Simulation summary

crystal & system & method & remark & result \\
\hline
low-cristobalite SiO$_2$(101) (single-silanol coverage: 4.9 nm⁻²) & band of the O-H stretch of weakly hydrogen-bonded OH bonded to Si (the higher in wavenumber of 2 such; 2 modes per cell) at the reacting site before the step O-H* + GaMe3 → O-GaMe2* + CH4, 1.6 nm² per periodic cell & r²SCAN+rVV10 & such values missed their lab check in r2SCAN+rVV10 & harmonic wavenumber (intensity-weighted mean) 3773 cm-1; harmonic wavenumber with D in place of H 2747 cm-1 \\
oxygen-vacancy–sulfur complex near the interface of an amorphous HfO$_2$ film on amorphous In$_2$O$_3$ & 0.0 Å into the a-HfO$_2$ from interface 1 & HISS & one site in one model; a lower state of another sort isn't counted; a lower structure may be missing; the defect moves or rebonds away from this site; includes a wider rearrangement of the stack; an unsure charge correction; its depth differs with its charge; not checked against measurements & binding energy (positive if bound) relative to a free S atom (Fermi level at the VBM of amorphous In2O3) 11.50 eV; binding energy (positive if bound) relative to a free S atom (Fermi level at mid-gap of amorphous In2O3) 5.58 eV \\
SnO$_2$:Mn (P42/mnm, 4.17% of the Sn sublattice, [Mn] = 1.1×10²¹ cm⁻³) & periodic neutral impurities, r2SCAN lattice of the undoped host, spin-orbit coupling neglected & DFT (r2SCAN) & not checked against measurements & mean energy of the majority-spin Mn d level in the valence band (above the valence band edge) -0.39 eV; bottom of the majority-spin Mn d level in the valence band (above the valence band edge) -0.51 eV; top of the majority-spin Mn d level in the valence band (above the valence band edge) -0.33 eV; filling of the majority-spin Mn d level in the valence band 100 %; share on Mn of the majority-spin Mn d level in the valence band 28 % \\
AlI$_3$* dissociation to AlI$_2$* + I* on the Al/Ni termination of NiAl(110), EtCp-precovered at 3.0 nm⁻² & slab cell with a surface area of 1.64 nm² & rev-vdW-DF2 & the saddle has no imaginary mode on a rigid slab & Al-I distance in the transition state (breaking bond) 3.68 Å; net Bader charge on the adsorbate in the transition state -0.06 e; zero-point correction to the forward barrier -0.02 eV \\
single W adatom on S-covered Cu(100) (θ_S = 0.25 ML) & - & DFT (PBEsol) & not checked against measurements; the adatom is metastable, as it's lower once it enters or rearranges the surface; it may sink or react before it hops; the added element's arrangement is assumed & hopping diffusion barrier in the easiest direction 1.202 eV \\
amorphous 1:2:1 indium-gallium-zinc oxide & O atom (bonded to 1 In and 2 Ga; 3.32 Å from the defect) at interstitial H (charge -1; as a hydroxyl; nearest metals In at 2.6 Å, In at 2.6 Å, Ga at 2.7 Å, Ga at 2.8 Å and Ga at 3.0 Å) & DFT (r2SCAN) & not checked against measurements; a learned potential made the glass; metals trap two of the electrons, and in HSE06 such forms are almost never as stable as charge +1; includes a lasting rearrangement of the glass; without the cell's charged background, about 0.2 eV higher per unit of positive charge; with the core hole its sign may differ & initial-state O 1s binding-energy shift (relative to its element's mean in the defect-free film) -0.28 eV; initial-state O 1s binding-energy shift (relative to the same atom without the defect) -0.12 eV \\
first transition state in the aqueous cleavage of the Ga-O bond of Ga(OH)2(H2O)-OGa(OH)2(H2O) (a cluster model of Ga2O3) by two HF & 3 further explicit waters, etchant at 1 mol/L, its parts already together, a path on which the metal first binds the new group; at this point: Ga-F forms & B3LYP-D4/C-PCM & - & angle between the forming bond and the bond to the leaving group 79 degrees \\
amorphous oxide of In and Zn in the atomic ratio 1:2 & nearest metal to an H on metal at an O vacancy holding two H (charge 0) & LAK ΔSCF on r²SCAN geometries & not checked against measurements; a learned potential made the glass; some sites include a lasting rearrangement of the glass & core-level Zn 2p binding-energy shift (relative to its element's mean in the defect-free film, mean over 13 sites where that is Zn) 0.12 eV; core-level Zn 2p binding-energy shift (relative to its element's mean in the defect-free film, lowest of 13 sites where that is Zn) -0.24 eV; core-level Zn 2p binding-energy shift (relative to its element's mean in the defect-free film, highest of 13 sites where that is Zn) 0.74 eV; scatter (1σ) of the core-level Zn 2p binding-energy shift (over 13 sites where that is Zn) 0.23 eV; core-level Zn 2p binding-energy shift (relative to its element's mean in the defect-free film, mean over the 9 sites where it's bonded to 3 O and 1 H) 0.18 eV; core-level Zn 2p binding-energy shift (relative to its element's mean in the defect-free film, mean over the 3 sites where it's bonded to 4 O and 1 H) 0.08 eV \\